DFT results

| Crystal | Symmetry | Case | Method | Cell volume per atom [Å^3/atom] |
|---|---|---|---|---|
| TlSe-type In₀.₅Ga₀.₅Te | I4/mcm | -1% biaxial strain parallel to (100) | r2SCAN meta-GGA | 30.5 |
| triclinic C₂H₈FNOGe | P-1 | under 4.5 GPa | HSE06+D3 | 7.7 |
| tetragonal Pt₅Mn₄ | I4/mmm | - | DFT (PBEsol) | 14.3 |
| tetragonal Au₄NbMg₃ | P4/mmm | +2% biaxial strain parallel to (001) | PET-OMat-S (machine-learned potential) | 18.0 |